Formula; Space group; Functional; Formation energy from the elements [eV/atom]
DyTcFe; Imma; r²SCAN; -0.1
Ag4HgGe2S7; Cc; r²SCAN; -0.3
YSc2; R-3m; r²SCAN; 0.1
LaHg6; P4/mmm; r²SCAN; -0.3
CrPTe3; C2/m; r2SCAN+rVV10; -0.2
Sc6NpO12; R-3; r²SCAN; -3.7
CuAsTe; Pnma; r2SCAN+rVV10; 0.0
CaBi2O5; Pbca; r2SCAN+rVV10; -1.7
Ba2TaNb4O9; P4/mmm; r²SCAN; -2.8
HfCo3Al2; P-3m1; r²SCAN; -0.5
Hf4N; Cmce; r2SCAN+rVV10; -0.9
SmAu2Si2; I4/mmm; r²SCAN; -0.6